r2SCAN run on Co segregated to the (213̄1) twin boundary of hcp Ru, one solute atom per 0.93 nm² (remark: not checked against measurements; the host has moments that may be an artifact) finished: E(solute at its as-cleaved free-surface site) − E(solute on a substitutional site in bulk Ru) = -0.58 eV
r2SCAN run on Al at the Ru(0001)/Ta-terminated WC-type TaN(0001) coincidence interface, one solute atom per 1.01 nm², matched at 16:13 surface cells, rotated by 13.9°, TaN strained by 2.2% and 2.2% (remark: not checked against measurements; an idealized interface, with no sites tried inside the TaN; the host has moments that may be an artifact; the conductor would break within itself first) finished: fracture-surface segregation energy of a solute in Ru, from a bulk substitutional site to the Ru fracture surface, negative if bound = -1.09 eV
r2SCAN run on P at the Ru(0001)/β-Si₃N₄(0001) coincidence interface, one solute atom per 1.58 nm², matched at 25:3 surface cells, rotated by 30°, Si3N4 strained by 2.6% and 2.6% (remark: not checked against measurements; an idealized interface, with no sites tried inside the Si3N4; includes a transfer of charge that parted faces wouldn't have) finished: solute segregation energy to the free Si₃N₄ fracture surface relative to a substitutional site in bulk Ru (negative if bound) = -0.57 eV
r2SCAN run on interfacial Co at coincident Ru(0001)/low-quartz SiO₂(0001) (O-terminated), one solute atom per 0.82 nm², matched at 13:4 surface cells, rotated by 13.9°, SiO2 strained by -0.9% and -0.9% (remark: not checked against measurements; an idealized interface, with no sites tried inside the SiO2; the fracture surfaces are metastable; the bare oxygen-rich face may have a lower form) finished: fracture-surface segregation energy of a solute in Ru, from a bulk substitutional site to the Ru fracture surface, negative if bound = -0.45 eV